Computed values

We ran r²SCAN on GdPd6Pb in Fm-3m and found that its volume is 17.1 Å³/atom.
When rhombohedral BiAlO3 in R3c is calculated with HSE06, the calculated least direct gap is 4.11 eV.